Compound, Space group, Case, Functional, Remark, Result
OH-passivated Si(111) with one OH per outermost Si atom, -, "etch step (*Si)3Si(OH) + HCl(g) → (*Si)3SiCl + H2O(g) (HCl replacing OH), cell area 1.15 nm²", transition-state theory on rev-vdW-DF2//r2SCAN+rVV10, r2SCAN+rVV10 missed its lab check on barriers; a higher saddle may lie on the way; a lower path may exist; the saddle covers only a later part of the step, "log10 of the rate of passage through the TS in s⁻¹ per free site from the gas-phase reactant at 1 Torr and 25 °C 0.3; log10 of the rate of passage through the TS in s⁻¹ per free site from the gas-phase reactant at 1 Torr and 250 °C 0.9; log10 of the rate of passage through the TS in s⁻¹ per free site from the gas-phase reactant at 1 Torr and 600 °C 1.3; log10 rate constant for passage from the start of the path through the transition state (s⁻¹, T = 25 °C) 2.3; log10 rate constant for passage from the start of the path through the transition state (s⁻¹, T = 250 °C) 6.8; log10 rate constant for passage from the start of the path through the transition state (s⁻¹, T = 600 °C) 9.2"
gas-phase dissociative electron attachment e⁻ + Al(SiMe3)Cl2 → AlCl2 + SiMe3⁻, -, -, r2SCAN-D4//ωB97X-D3(BJ), not checked against measurements, "Eth (thermochemical, 0 K) 2.16 eV"
ScSi, Cmcm, Sc vacancy, PBEsol + dilute-defect thermodynamics, the same calculation in r2SCAN missed its lab check on diffusion in compounds, "effective defect formation energy E_f,eff from the local Arrhenius slope of concentration at 300 °C, stoichiometric compound 2.26 eV; effective formation energy at 300 °C with 0.2 at.% excess Sc 4.37 eV; effective formation energy at 300 °C with 0.2 at.% excess Si 0.95 eV"
additional Ga atom in F-doped silica glass (SiOF) with 7% F, -, "q = +2, EF = Eg/2 above the VBM, average of the lowest-energy sites of all cells", DFT-r2SCAN, not checked against measurements; the glass is a bond-switching model, solution energy referenced to bulk Ga 4.42 eV; solution energy with a gas-phase Ga atom as reference 1.58 eV
the reaction SiH3Br* → SiH3* + Br* on Si-terminated C54-TiSi2(111) precovered with 17.6 Si per nm², -, 1.36 nm² cell, rev-vdW-DF2, this method missed its lab check on clean surfaces' barriers; the layer has a lower arrangement that the search missed; the surface itself rearranges; counts from the reactant's rearranged layer; the search may have missed a lower arrangement of the layer; the clean surface's value is doubtful; it binds differently on the clean surface, "change in transition-state energy from the clean surface, with both energies relative to the gas 0.31 eV"
splitting of a free SbCl₃(PH₃) molecule into neutral SbCl₂(PH₃) and Cl fragments, -, -, PBE0-D3(BJ)//ωB97X-D3(BJ), not checked against measurements, BDE at 0 K 3.38 eV
gas-phase reaction ZnCl(NCO) → ZnCl + NCO, -, -, a collision-limit estimate on ωB97M(2)//PBE0-D3(BJ), not checked against measurements, "log10(k∞,max/s⁻¹) at 200 °C -29.0; log10(k∞,max/s⁻¹) at 300 °C -20.8; log10(k∞,max/s⁻¹) at 400 °C -15.1"
gas-phase dissociative electron capture by [ZnCl₂]2 to give ZnCl₂ and the ZnCl₂⁻ anion, -, -, B2GP-PLYP-D3(BJ)//ωB97X-D3(BJ), not checked against measurements, "Eth (thermochemical, 0 K) -0.15 eV"